DFT results

formula; symmetry; system; theory; electron work function [eV]
Y2ZrRh3; P-3m1; (10-10) surface, 16.3 Å film; MS-B86bl; 2.75
(10-10)-oriented Co2NiSi3 surface; P-3m1; slab thickness = 13.5 Å; GGA-PBEsol; 4.95